Crystal; Symmetry; Functional; Total magnetic moment per atom [μB per atom]
La₃GdPt₄Bi₄; P-43m, #215; DFT (PBE); 0.6